Formula, Case, Functional, Remark, Shortest Ru-Ru bond distance [angstrom], Largest bonded Ru–Ru distance [angstrom], Ru–Pt bond length to the adsorbate [angstrom]
clean Ru(0001), "surface Ru atom (bonded to 9 Ru, and to Pt of the adsorbate; level with the adsorbate-free surface's top heavy atom; one of 3 alike) beside reacted Pt(MeCp)Me3 (split into C2H6Pt (on Ru), C6H7 (on Ru) and CH3 (on Ru)), surface coverage 0.99 nm⁻²", r2SCAN+rVV10, other products may be lower, 2.56, 2.75, 2.57